Simulation summary

When Tl_Hg (2-fold site) in Hg3PI3 (Pm) (1/12 substitution) is calculated with HSE06 (remark: doubtful), the calculated maximum gap around the Fermi energy is 0.693 eV.